DFT results

Crystal & Symmetry & Case & Method & Remark & Result \\
\hline
beryllium mercury sulfide BeHg$_3$S$_4$ & No. 215 & - & GLLB-SC & - & electron band mass 0.13 m0 \\
gold indium telluride AuInTe$_2$ & No. 1 & +0.8% isotropic strain within the (001) plane & PBEsol & without LO-TO splitting & highest Γ-point phonon frequency 181 cm⁻¹ \\
ZnLuAsO & No. 166 & - & PBEsol & - & formation enthalpy -1.77 eV/atom \\
cesium potassium lanthanum telluride Cs$_2$KLa$_3$Te$_6$ & No. 12 & same cell size and shape as Cs$_2$KAc$_3$Te$_6$ & PBEsol & - & low-frequency dielectric constant 14.7 \\
magnesium platinum oxide MgPt$_3$O$_8$ & No. 166 & - & BEEF-vdW & - & atomic volume 13.1 Å³ per atom \\
cadmium lead bismuth arsenide Cd$_2$Pb$_2$BiAs$_3$ & No. 5 & same cell size and shape as Cd$_2$Sn$_2$BiAs$_3$ & PET-MAD-S 1.6 (machine-learned potential) & without LO-TO splitting & highest Γ-point phonon frequency 212 cm⁻¹ \\
Ti-Zn-In compound Ti$_2$ZnIn & No. 123 & - & HSE06 & - & computed E$_{gap}$ 0.00 eV \\
TaRu3Al2 & P4/mmm & - & HSE06 & - & atomic volume 14.0 Å³ per atom \\